DFT results

PBE+D3(BJ) predicts that a (010) slab of monoclinic AsGaIn2Sb2 (Cm, #8) (6.7 Å thick) (remark: doubtful: it includes the strain energy of another functional's geometry) has a surface energy σ of 0.63 J m-2.
SevenNet-0+D3(BJ) (machine-learned potential) predicts that the (100) surface of Sc3In2AlN6 (C2/m) (6.8 Å film) has a surface energy σ of 1.06 J m-2.
EAM (force field) gives a (111) slab of bcc gold (7.5 Å thick) a surface energy σ of 0.99 J m-2. In the lab, Au (fcc, Fm-3m) shows a mean surface energy of 1.4 J/m² (solid surface tension).
DFT (PBEsol) gives a (0001) slab of β-trigermanium tetranitride (7.8 Å thick) (remark: doubtful: it includes the strain energy of another functional's geometry) a surface energy σ of 2.11 J m-2.
WC predicts that a (101) slab of C16 FeZr2 (8.3 Å thick) (remark: doubtful: it includes the strain energy of another functional's geometry) has a surface energy σ of 2.14 J m-2.
DFT (PBEsol) predicts that a (100) slab of tetragonal O5PTa (P4/nmm, #129) (9.7 Å thick) has a surface energy σ of 1.39 J m-2.
SCAN gives a (010) slab of monoclinic dicopper tin trisulfide (Cu2SnS3) (Cc, #9) (17.1 Å thick) (remark: doubtful: it includes the strain energy of another functional's geometry) a surface energy σ of 0.53 J m-2.
MACE-MPA-0 (machine-learned potential) predicts that a (11-20) slab of millerite (nickel sulphide) (R3m, #160) (4.7 Å thick) has a surface energy σ of 0.62 J m-2.
PET-OMat-S (machine-learned potential) predicts that the (100) surface of RuNiSnSi (Pmn21) (7.4 Å film) has a surface energy σ of 1.62 J m-2.
PBE+D3(BJ) predicts that a (111) slab of cubic AuGa2 (Fm-3m, #225) (10.7 Å thick) (remark: doubtful: it includes the strain energy of another functional's geometry) has a surface energy σ of 0.99 J m-2.
PET-OMat-S (machine-learned potential) predicts that a (11-20) slab of hexagonal quicksilver (Hg) (P63/mmc, #194) (16.2 Å thick) has a surface energy σ of 0.06 J m-2.
DFT (PBE) predicts that a (001) slab of monoclinic Ge5SiTa3 (C2, #5) (13.5 Å thick) has a surface energy σ of 1.68 J m-2.
rVV10 gives a (10-10) slab of hcp yttrium (12.5 Å thick) (remark: doubtful: it includes the strain energy of another functional's geometry) a surface energy σ of 1.09 J m-2.
r2SCAN meta-GGA predicts that a (11-20) slab of trigonal MgSSeZn (P3m1, #156) (12.1 Å thick) has a surface energy σ of 0.39 J m-2.
DFT (PBEsol) gives the (0001) surface of beta-Si3N4 (P63/m) (4.4 Å film) a surface energy σ of 3.03 J m-2. In experiments on Si3N4 (phase not stated), the mean surface energy is 1.8 J/m² (clean powder surface).
DFT (PBEsol) predicts that a (11-20) slab of rhombohedral CdMnSSe (R3m, #160) (7.6 Å thick) (remark: not the ground state) has a surface energy σ of 0.60 J m-2.